Crystal	Symmetry	Case	Method	Remark	Result
monoclinic AgAu3Sn (110) surface	C2/c, No. 15	film thickness 9.1 Å	OFR2	doubtful: it includes the strain energy of another functional's geometry	E_surf 0.70 J/m2
tetragonal GaPd2SnSr	P4/nmm, No. 129	-	r²SCAN	-	electronic density of states near the Fermi level (within about 0.2 eV) 0.541 states/eV per atom
Th3P4-type As4Pa3	-	neutral vacant arsenic site, arsenic-rich, 28 atoms/cell	r²SCAN	-	energy of formation 3.37 eV
cubic MgPt7	Fm-3m, No. 225	platinum-site iron (next to 12 Pt), x_Fe = 3.57%	LDA	-	electronic density of states near the Fermi level (within about 0.4 eV) 0.940 states/eV per atom; spin polarization ratio near the Fermi energy 2.64 %; total spin moment per cell 3.585 μ_B; highest spin magnetic moment among all atomic sites 2.903 μ_B
tetragonal Hf6N7Ti	I4/mmm, No. 139	nitrogen-site carbon (site 3 of 4), x_C = 14.3%	r²SCAN	-	length of lattice vector a 3.190 Å; unit-cell parameter c 31.58 Å; average distance from the dopant site to its 6 nearest neighbors 2.265 Å; volume change per atom 1.082 %
rhombohedral BiAlO3	R3c	Rh substituting for Bi, 1 in 8	HSE	-	calculated largest energy gap near the Fermi level 3.481 eV; calculated HOMO-LUMO energy gap ΔEHL 3.481 eV
monoclinic CaO6Sr5 (010) surface	C2/m, No. 12	film thickness 5.4 Å	HSE	-	average distance from each atom to its closest neighbor 2.437 Å; vertical distance between the film's topmost and bottommost nuclei 3.408 Å; shortest nearest-neighbor distance 2.379 Å
V6Mo2Mn	C2/m	-	WC	-	calculated VBM–CBM gap 0.00 eV
bridgmanite (MgO3Si)	-	magnesium-site tellurium, 1 out of 8	GGA-PBEsol	-	substitutional energy 9.78 eV
Ca3Ag2Zn	Cmmm	(100) surface, 10.2 Å film	rev-vdW-DF2	doubtful: it includes the strain energy of another functional's geometry	E_surf 0.73 J/m2
cubic BHfRh3	Pm-3m, No. 221	neutral vacant boron site, 35-atom host supercell, chemical potentials taken from the elemental phases	GGA-PBEsol	doubtful	energy of formation -0.03 eV
monoclinic Se10Sn2TiZr2	C2/m, No. 12	-	GW (G₀W₀@r2SCAN)	-	calculated largest energy gap near the Fermi level 0.825 eV; calculated HOMO-LUMO energy gap ΔEHL 0.825 eV
cubic Ni	Fm-3m, No. 225	neutral nickel self-interstitial, 27-atom host supercell, chemical potentials taken from the elemental phases	MEAM (force field)	-	energy of formation 7.14 eV
hexagonal Bi2Ge3O9	P63/m, No. 176	bismuth-site silver, 1 out of 4	r²SCAN	-	total spin moment per cell 2 μ_B; highest spin magnetic moment among all atomic sites 0.648 μ_B
Sn2S3Te	Pm	Bi substituting for Sn (site 2 of 4), 1 in 8	HSE06+D3(BJ)	-	substitutional energy 1.12 eV
HgZn3S3Te	Cm	-	GGA-PBEsol	-	calculated HOMO-LUMO energy gap ΔEHL 0.000 eV